| formula | symmetry | system | method | remark | work function [eV] | observed |
|---|---|---|---|---|---|---|
| antimony | - | (0001) slab, around 15 angstroms thick, outermost antimony swapped out for germanium | HSE06 | doubtful: this k-mesh is coarse for a metal | 4.74 | - |
| ordered Zr$_{0.5}$Ti$_{0.5}$Si(010) | Pmc2$_1$ | thickness t = 10.4 Å | PBE | - | 3.75 | - |
| TiNiGe$_2$ | - | (110) slab, ~10 Å thick, indexed on the ordered crystal's axes, outermost Ni replaced by Pt | PBEsol | - | 4.62 | - |
| Pt2STe | R3m | sheet, 1 layer | LDA | doubtful | 4.79 | - |
| Ni2Si | Pnma | (100) surface, 10.0 Å film | r2SCAN | - | 4.70 | Ni2Si (Pnma): work function = 4.94 eV |
| AgNiAl(110) | I4mm | thickness t = 10.6 Å | optB88-vdW | - | 4.63 | - |
| MoReS$_4$ | C2/m | two-dimensional (2D) nanosheet, 1-layer slab | PBE+D3(BJ) | - | 4.48 | - |
| SrAlGe(11-20) | P-6m2 | thickness t = 10.8 Å | PBE | - | 3.72 | - |
| anti-rutile dititanium nitride(001) | - | thickness t = 6.1 Å | PBE | - | 3.15 | - |
| scandium diboride | - | (11-20) slab, around 11 angstroms thick, outermost scandium swapped out for zirconium | LDA | - | 4.04 | - |
| AlTaCSi(11-20) | R3m | thickness t = 6.1 Å | r2SCAN | - | 4.08 | - |
| hafnium carbide(11-20) | P6$_3$mc | thickness t = 9.4 Å | PBE | - | 3.05 | HfC (Fm-3m): work function = 3.4 eV |